Q: What does r2SCAN on r2SCAN+rVV10 geometries give for a Cl atom (bonded to Hf of the surface) of reacted GeCl4 (split into Cl3Ge (on O) and Cl (on Hf)) on a-HfO$_{2}$ with OH coverage of 6.7 nm⁻² (areal coverage of 0.84 per square nanometer) (remark: one small patch, and a learned potential made the glass; other products may be lower)?
A: The Q$_{Bader}$ of Cl (ground state) is -0.71 e, the atoms-in-molecules (AIM) charge on Cl with the core vacancy present and its charge counted is 0.04 e and the Bader electrons gained by the adsorbate upon core-hole creation (overestimates the charge transfer) is 0.19.